Computed values

4H-SiC, boron–vacancy complex (B_{C}–Va_{Si}), on the hexagonal site of Si and the quasi-cubic site of C, net spin 2 μB at charge -1 and 1 μB at charge -2 by DD-r²SCAN (remark: the same atoms are lower as another defect; the carrier changes its orbital on the way; such barriers missed their lab check, and real ones can be far lower) => activation barrier for capture of an electron at charge -1, Marcus model 0.23 eV
diamond cubic Si (space group Fd-3m), arsenic–platinum complex (As_{Si}–Pt_{Si}), net spin 0 μB at charge +1 and 1 μB at charge 0 by HISS (remark: such barriers missed their lab check, and real ones can be far lower) => activation barrier for capture of an electron at charge +1, Marcus model 0.54 eV, Marcus barrier for valence-band hole capture by the 0 charge state 0.60 eV